Computed values

Formula, System, Theory, Remark, Result
amorphous In-Ga-Zn-O (In:Ga:Zn = 1:3:6), "O vacancy (charge +1; the missing O was bonded to 1 In, 2 Ga and 1 Zn; nearest metals Ga at 1.7 Å, Zn at 2.2 Å, In at 2.6 Å, Ga at 2.8 Å and Ga at 3.1 Å)", LAK on r²SCAN geometries, not checked against measurements; a learned potential made the glass; this form is never the stable one in HSE06, "overall ESR hyperfine broadening from In, Ga and H nuclei (standard deviation σ) 95.5 mT; standard deviation σ of the entire In, Ga and H hyperfine pattern in ESR after removing the nucleus with the largest contribution 6.6 mT; effective fraction of the ~150-atom cell over which the spin is delocalised (participation ratio) 0.043"
amorphous InZnO_x (In/Zn = 1/5), "O vacancy (charge +1; the missing O was bonded to 1 In and 3 Zn; nearest metals Zn at 2.0 Å, In at 2.0 Å, Zn at 2.3 Å, Zn at 2.4 Å and Zn at 3.6 Å)", HSE06 on r²SCAN geometries, not checked against measurements; a learned potential made the glass; this form is never the stable one in HSE06, "overall ESR hyperfine broadening from In, Ga and H nuclei (standard deviation σ) 117.6 mT; standard deviation σ of the entire In, Ga and H hyperfine pattern in ESR after removing the nucleus with the largest contribution 5.4 mT; effective fraction of the ~150-atom cell over which the spin is delocalised (participation ratio) 0.082"
glassy Ga₂O₃, "O vacancy (charge +1; the missing O was bonded to 3 Ga; nearest metals Ga at 1.7 Å, Ga at 1.9 Å, Ga at 2.0 Å, Ga at 3.1 Å and Ga at 3.4 Å)", HSE06 on r²SCAN geometries, not checked against measurements; a learned potential made the glass; this form is never the stable one in HSE06, "overall ESR hyperfine broadening from In, Ga and H nuclei (standard deviation σ) 82.5 mT; standard deviation σ of the entire In, Ga and H hyperfine pattern in ESR after removing the nucleus with the largest contribution 12.3 mT; effective fraction of the ~180-atom cell over which the spin is delocalised (participation ratio) 0.036"
amorphous GaZnO_x (Ga/Zn = 2/1), "O vacancy (charge +1; the missing O was bonded to 2 Ga and 1 Zn; nearest metals Ga at 1.9 Å, Zn at 2.3 Å, Ga at 2.4 Å, Ga at 2.9 Å and Ga at 3.3 Å)", HSE06 on r²SCAN geometries, not checked against measurements; a learned potential made the glass; this form is never the stable one in HSE06, "overall ESR hyperfine broadening from In, Ga and H nuclei (standard deviation σ) 105.5 mT; standard deviation σ of the entire In, Ga and H hyperfine pattern in ESR after removing the nucleus with the largest contribution 2.3 mT; effective fraction of the ~170-atom cell over which the spin is delocalised (participation ratio) 0.024"